Computed values

Compound; System; Theory; Wiberg bond order from Ru to F; Lowest Wiberg bond order from Ru to hydroxide; Highest Wiberg bond order from Ru to hydroxide; Wiberg bond order from Ru to water
[RuF₂(OH)₃(H₂O)]2− in water; octahedral, doublet; ωB97M-V/SMD//B3LYP-D4 with no outer waters; 0.33; 0.47; 0.56; 0.22